Simulation summary

Crystal & Symmetry & System & Functional & Remark & Result \\
\hline
monoclinic arsenic tritelluride & - & S_Te defect, 4i Wyckoff site, 3 As neighbours, mean distance 2.82 Å & r2SCAN+rVV10 & this charge state isn't settled & Bader charge of the S atom (defect charge 0) -0.63 e; Bader charge of the S atom (defect charge -2) -0.69 e \\
adsorbate-free InP(001) in the 2×4 mixed-dimer structure & - & neutral S atom on P's site, 2.77 nm² simulation cell & r2SCAN+rVV10 & - & Bader charge of the S atom (in the top atomic layer) -0.95 e; Bader charge of the S atom (in the third atomic layer) -1.03 e; Bader charge of the S atom (in the seventh atomic layer) -1.00 e \\
Al7BN8 & No. 8 & S_N defect, ordered alloy structure, 2a position with a local environment of 1 B and 3 Al, site–neighbour distances averaging 1.83 Å & DFT (r2SCAN) & this charge state isn't settled; may be far off, from a poor partition & Bader charge of the S atom (defect charge +1) -1.64 e; Bader charge of the S atom (defect charge -1) -1.73 e \\
zinc-blende boron phosphide & No. 216 & S_P defect & DFT (r2SCAN) & - & Bader charge of the S atom (defect charge +1) -1.15 e \\
ferroelectric orthorhombic zirconium dioxide & - & S_O defect, Wyckoff 4a site, coordinated by 3 Zr and 1 O, mean neighbour distance 2.23 Å & DFT (r2SCAN) & this charge state isn't settled & Bader charge of the S atom (defect charge -2) -1.15 e \\
rhombohedral aluminium fluoride & - & S_F defect & DFT (r2SCAN) & this charge state isn't settled & Bader charge of the S atom (defect charge +5) 2.90 e; Bader charge of the S atom (defect charge +4) 2.10 e; Bader charge of the S atom (defect charge +2) 0.55 e; Bader charge of the S atom (defect charge +1) -0.14 e; Bader charge of the S atom (defect charge 0) -0.78 e; Bader charge of the S atom (defect charge -1) -1.51 e \\
wurtzite AlN & P63mc & S on N's site & DFT (r2SCAN) & - & Bader charge of the S atom (defect charge +1) -1.74 e \\
B4C & Cm & S on C's site, on the 2a site with 6 B neighbours at a mean 1.74 Å & DFT (r2SCAN) & - & Bader charge of the S atom (defect charge +2) -1.33 e; Bader charge of the S atom (defect charge 0) -1.47 e; Bader charge of the S atom (defect charge -1) -1.44 e; Bader charge of the S atom (defect charge -2) -1.54 e \\